First-principles data

Crystal; Symmetry; Case; Theory; Result
TiNi2Te3; P21/m; -; PBEsol+DMFT; "largest persistent d-electron local moment in the paramagnet 0.182 μ_B; largest instantaneous d-shell moment m_inst 1.605 μ_B; quasiparticle mass enhancement 1.369"
ZnRh₃Ca₂; R3̄m, no. 166; -; PBEsol+DMFT; "largest persistent d-electron local moment in the paramagnet 0.116 μ_B; largest instantaneous d-shell moment m_inst 1.087 μ_B"
Mn2Rh3Ge; Cmmm; (010) surface, 6.4 Å film; PBEsol+DMFT; "largest persistent d-electron local moment in the paramagnet 4.068 μ_B; largest instantaneous d-shell moment m_inst 4.154 μ_B"
NiBaGe₃; Fmm2, no. 42; -; PBEsol+DMFT; "largest persistent d-electron local moment in the paramagnet 0.036 μ_B; largest instantaneous d-shell moment m_inst 0.976 μ_B; quasiparticle mass enhancement 1.102"